Compound	Symmetry	Case	Functional	Remark	Result
lone Ti ad-atom on W(110)	-	-	r2SCAN+rVV10	this method missed its lab check on barriers	lowest-barrier direction's hop activation energy 0.493 eV
GaSb-I	-	interstitial B	r2SCAN+rVV10 with HSE06 band edges	a lower state may be missing; the guest may have taken a host atom's site	maximum stable charge state, q_max 1 e
gas-phase dissociative ionization e⁻ + ZnEt(tBu) → Zn(tBu) + C2H5⁺ + 2 e⁻	-	-	ωB97M-V//ωB97X-D3(BJ)	not checked against measurements	Eth (thermochemical, 0 K) 10.69 eV
surface reaction CNH_ads → CN_ads + H_ads on single-crystal Ru(0001)	-	-	harmonic transition-state theory on RPBE//rev-vdW-DF2	-	log10(kf/s⁻¹) at 200 °C 5.5; log10(kf/s⁻¹) at 300 °C 6.9; log10(kf/s⁻¹) at 400 °C 7.9; log₁₀(k_−1/s⁻¹), reverse step, per site with θ = 1 for each reacting adsorbate, T = 300 °C 4.3
hydroxylated α-cristobalite SiO2(101) (4.9 single silanols/nm²) after adsorption of 3.7 HF/nm²	-	reaction HF(g) → HF(surface, split or whole), periodic surface cell, 1.63 nm² in area	HSE06//r2SCAN+rVV10	not checked against measurements	mean ΔE_rxn from zero up to this coverage -0.81 eV; interval-averaged reaction energy (coverage from 2.5/nm² to the current coverage) -0.50 eV
unpassivated a-InGaZnO4 surface	-	reaction MoO2Cl2 → MoO2Cl* + Cl* (dissociative adsorption), simulation box cross-sectional area: 1.16 nm2	r2SCAN+rVV10	one patch of a glass that a learned potential made; charges from the smooth valence density	total Bader charge of the atoms that came from the gas (at the transition state) -0.12 e; total Bader charge of the atoms that came from the gas (with the products adsorbed) -0.06 e
a bilayer of α-In2Se3 (fourfold side up) on α-In2Se3 (fourfold side down) in AbBcA BaCcB stacking	-	at +1% biaxial strain, sites lettered from the bottom, anions in capitals	rev-vdW-DF2 with spin-orbit coupling	not checked against measurements	VB maximum position w.r.t. the vacuum above the slab (at 0.42 of the Γ→K segment) -5.212 eV; VBM weight on layer 1 from the bottom 51 %; VBM weight on layer 2 from the bottom 49 %; EC(Γ) − E_vac,top -4.845 eV; wavefunction weight on layer 1 from the bottom at the conduction band edge Ec 49 %; wavefunction weight on layer 2 from the bottom at the conduction band edge Ec 51 %
bare molybdenum(110)	-	reaction C3H7Si* → C3H7* + Si* at a full inhibitor layer of trichloro(propyl)silane (bound by Si(nPr)Cl3 → SiC3H7* + 3 Cl*; 2.0 per nm²), 1.54 nm² of surface per supercell	RPBE//r2SCAN+rVV10	r2SCAN+rVV10 missed its lab check on layers' densities and losses; other bonds change too; the products may lie far above their lowest places	reaction energy with products adsorbed 1.81 eV
*AlH3Cl → *AlH3 + *Cl on Al3Ti(110) (Al-terminated)	-	-	rev-vdW-DF2	this method missed its lab check	activation energy from the adsorbed reactant 0.35 eV
CH3F on Al-terminated Al3Ta(110)	-	-	optB88-vdW//rev-vdW-DF2	the same calculation in rev-vdW-DF2 missed its lab check	E_ads (negative if bound) -0.31 eV; formation energy relative to CH4(g), HF(g) and H2(g) 0.76 eV
fcc Cu Σ3(111)[1-10] symmetrical tilt grain boundary with Mn solute	-	solute on a boundary-plane Cu site, areal density one per 0.66 nm²	DFT (r2SCAN)	this method missed its lab check	E_seg relative to a substitutional site in bulk Cu (negative if bound) 0.03 eV
gaseous MoO2	-	name: molybdenum dioxide	r2SCAN-D4//ωB97X-D3(BJ)	the singlet is spin-contaminated, so the true gap is probably about twice this	electronic energy of the singlet state with respect to the triplet state 0.20 eV
hafnium antimonide (HfSb)	P2_13	r2SCAN-optimized geometry	DFT (PBEsol)	-	ρ₀λ product (constant mean free path approximation) 18.1 ×10⁻¹⁶ Ω m²
OH on the Si(100)-(2×1):Cl surface, one Cl on every dimer atom	-	molecular adsorption, coverage 0.85 nm⁻²	r2SCAN+rVV10	not checked against measurements; at best metastable, as a reacted form is lower in r2SCAN+rVV10; a bond of the surface opens	adsorption energy E_ads (negative = exothermic) -2.75 eV
gas-phase reaction SiCl3N(CH3)2 → SiCl3NCH3 + CH3	-	-	r2SCAN+rVV10//PBE0-D3(BJ)	-	ΔH_298K of reaction 328.1 kJ/mol
O_Al in the surface plane of γ-TiAl(110) (Al termination)	-	Miller indices refer to the four-atom cell, O relaxes away from the lattice site	rev-vdW-DF2	this method missed its lab check on pure metals	substitution energy of O for Al (O referenced to gas-phase H2O minus H2, Al to solid Al) -0.48 eV; seg. energy (ref. like site at depth 5.5 Å, negative favors this site) -0.75 eV